DFT results

Calculations on CsHSe (P2₁/m) with DFT (r2SCAN) yield a m_h* (harmonic average over directions) of 1.024 m₀.
Calculations on BeCd₃TeS₃ (R3m) with DFT (PBEsol) (remark: doubtful) yield a m_h* (harmonic average over directions) of 0.411 m₀.
With MGGAC, we obtain for HgGePAs (I2₁2₁2₁) a m_h* (harmonic average over directions) of 0.131 m₀.
With TASK, we obtain for K₂Na₂PbO₄ (C2/m) (remark: doubtful) a m_h* (harmonic average over directions) of 3.862 m₀.
With DFT (PBEsol), we obtain for Fr₂AgGaF₆ (Fm3̄m) (remark: doubtful) a m_h* (harmonic average over directions) of 2.255 m₀.
Calculations on ScInSe₃ (P2₁/m) with DFT (r2SCAN) yield a m_h* (harmonic average over directions) of 0.463 m₀, a G_H of 13.17 GPa, a modulus of elasticity (Hill average) of 34.33 GPa, a Poisson's ratio ν_H in the Hill approximation of 0.303 and a polycrystalline P-wave velocity of 3.149 km s⁻¹.
Calculations on Y₄Se₃S₃ (Pmc2₁) with TM yield a m_h* (harmonic average over directions) of 0.959 m₀.
Calculations on MgSbS₂Br (C2/m) with TASK yield a m_h* (harmonic average over directions) of 2.103 m₀.
Calculations on Ba₂SrS₃ (Immm) with SOGGA11 yield a m_h* (harmonic average over directions) of 0.657 m₀.
With DFT (PBEsol), we obtain for Ba2PdPtH8 (C2/m) a m_h* (harmonic average over directions) of 0.544 m₀, a G_H of 13.86 GPa, a modulus of elasticity (Hill average) of 36.85 GPa, a Poisson's ratio ν_H in the Hill approximation of 0.330 and a polycrystalline P-wave velocity of 3.028 km s⁻¹.
Calculations on Mo₄S₇Se (Cm) with rVV10 yield a m_h* (harmonic average over directions) of 0.798 m₀, a G_H of 34.90 GPa, a modulus of elasticity (Hill average) of 86.74 GPa and a Poisson's ratio ν_H in the Hill approximation of 0.243.
With optB88-vdW, we obtain for K₂ScF₅ (P4/mmm) (remark: doubtful) a m_h* (harmonic average over directions) of 4.138 m₀.
Calculations on LiBiTe₂ (R3̄m) with DFT-LDA yield a m_h* (harmonic average over directions) of 0.591 m₀, a G_H of 22.33 GPa, a modulus of elasticity (Hill average) of 55.90 GPa, a stiffness matrix element C11 of 71.39 GPa and a stiffness matrix element C12 of 21.68 GPa.
Calculations on Ba₃CdSn₂O₈ (Pm) with DFT (r2SCAN) yield a m_h* (harmonic average over directions) of 2.264 m₀, a largest normal-mode wavenumber at the simulation cell's Brillouin-zone center of 589.9 1/cm and an enthalpy of mixing ΔH_mix from the Pbam end members Ba₂SnO₄ and Cd₂SnO₄ of 17.53 meV per atom.
Calculations on K2PdF3Cl (Amm2) with DFT (r2SCAN) (remark: doubtful) yield a m_h* (harmonic average over directions) of 1.724 m₀.
Calculations on La₂CN₂O₂ (P3̄m1) with TM (remark: doubtful) yield a m_h* (harmonic average over directions) of 2.052 m₀.